First-principles data

r²SCAN with HSE06 band edges gives Ni at the Li position (NiLi) in orthorhombic Li2CdSiS4 [Pmn2_1] (remark: further charges may be stable) a transition level above valence band (+2/+1) of 0.04 eV, a transition level below conduction band (+2/+1) of 3.83 eV, a transition level above valence band (+1/0) of 1.88 eV, a transition level below conduction band (+1/0) of 1.98 eV, a transition level above valence band (0/-1) of 3.45 eV and a transition level below conduction band (0/-1) of 0.42 eV.
HSE06 hybrid DFT gives Zr at the Y position (ZrY) in monoclinic YScSe3 [C2/m] a transition level above valence band (+1/0) of 1.43 eV and a transition level below conduction band (+1/0) of 0.01 eV.